Task: estimate the r²SCAN+U result for CoGa₂F₉ (space group C2/m, No. 12).
Answer: log moment slope with log volume 0.00 and hydrostatic bulk modulus 109 GPa

Task: estimate the r2SCAN meta-GGA result for Sc₂Co₁₂As₇ (space group P-6, No. 174).
Answer: log moment slope with log volume 1.02 and hydrostatic bulk modulus 173 GPa

Q: What does r2SCAN meta-GGA give for Sc₈PdAg₂ (space group C2/m, No. 12)?
A: The log moment slope with log volume is 0.30 and the hydrostatic bulk modulus is 73.8 GPa.

Task: estimate the r2SCAN meta-GGA result for Y6GaSn2 (space group P-62m).
Answer: log moment slope with log volume 0.12 and hydrostatic bulk modulus 61.3 GPa

Task: estimate the r2SCAN meta-GGA result for W₈Fe (space group I4/mmm, No. 139).
Answer: log moment slope with log volume 1.77 and hydrostatic bulk modulus 297 GPa

Q: What does r2SCAN meta-GGA give for CrFe4Pd (space group F-43m)?
A: The log moment slope with log volume is 0.66 and the hydrostatic bulk modulus is 146 GPa.

Task: estimate the r2SCAN meta-GGA result for Rh8Al (space group I4/mmm).
Answer: log moment slope with log volume 4.34 and hydrostatic bulk modulus 258 GPa

Task: estimate the r2SCAN meta-GGA result for V2Fe3Rh3 (space group Pmmm).
Answer: log moment slope with log volume 1.21 and hydrostatic bulk modulus 191 GPa

Q: What does r2SCAN meta-GGA give for LaFe₃ (space group R-3m, No. 166)?
A: The log moment slope with log volume is 0.73 and the hydrostatic bulk modulus is 79.8 GPa.

Task: estimate the r2SCAN meta-GGA result for Ba₇In₃N₂ (space group Cmmm, No. 65).
Answer: log moment slope with log volume -0.06 and hydrostatic bulk modulus 28.0 GPa

Task: estimate the r2SCAN meta-GGA result for MnPd₄Bi (space group C2/m, No. 12).
Answer: log moment slope with log volume 0.29 and hydrostatic bulk modulus 135 GPa

Task: estimate the r2SCAN meta-GGA result for CrFe₇ (space group Fm-3m, No. 225).
Answer: log moment slope with log volume 0.61 and hydrostatic bulk modulus 159 GPa

Task: estimate the r2SCAN meta-GGA result for WFe₂Rh₅ (space group I4/mmm, No. 139).
Answer: log moment slope with log volume 0.59 and hydrostatic bulk modulus 254 GPa

Q: What does r2SCAN meta-GGA give for V₅Mn₄Fe (space group P4/mmm, No. 123)?
A: The log moment slope with log volume is 1.73 and the hydrostatic bulk modulus is 96.2 GPa.

Q: What does r2SCAN meta-GGA give for Y₂AuSi₂ (space group C2/m, No. 12)?
A: The log moment slope with log volume is 2.03 and the hydrostatic bulk modulus is 98.5 GPa.

Q: What does r2SCAN meta-GGA give for Mn₄AlSiC₂ (space group P-6m2, No. 187)?
A: The log moment slope with log volume is 0.82 and the hydrostatic bulk modulus is 181 GPa.